Computed values

We ran DFT-PBE on MgGeO2 (Pm) and found that its energy of formation is -1.8 eV/atom.

When In7P6As (Imm2) is calculated with PET-OMat-S (machine-learned potential), the energy of formation is -0.2 eV/atom.

We ran DFT-PBE on Sr4As2O (I4/mmm) and found that its energy of formation is -1.6 eV/atom.

We ran DFT-PBE on In2PAs (R3m) (remark: doubtful: it includes the strain energy of another functional's geometry) and found that its energy of formation is -0.2 eV/atom.